Simulation summary

| crystal | symmetry | case | theory | remark | result | experiment |
|---|---|---|---|---|---|---|
| ZnZrO3 (zinc zirconate) | R3c, no. 161 | In on the Zn site (InZn), 1 in every 8 substituted | LDA | doubtful: it includes the strain energy of another functional's geometry | substitution energy E_sub 2.04 eV | - |
| wurtzite InN | P63mc | (11-20) surface, 7.1 Å film | revPBE+D3(BJ) | - | computed bandgap energy 0.58 eV | bulk InN (P63mc): band gap 0.7 eV (approximate) |
| corundum vanadium sesquioxide | - | - | PBE | doubtful | density of states within about 0.2 eV of the Fermi energy 0.261 states/eV per atom; spin polarization near the Fermi level 35.73 % | - |
| Pb2SnO3 | P2_1/m, no. 11 | two-dimensional (2D) nanosheet, 1 ML | rev-vdW-DF2 | - | EA 2.44 eV | - |